Simulation summary

With PW91, we obtain for Mg3PbF8 (space group Cmmm) (remark: doubtful: it includes the strain energy of another functional's geometry) a ΔE_f of -3.1 eV per atom.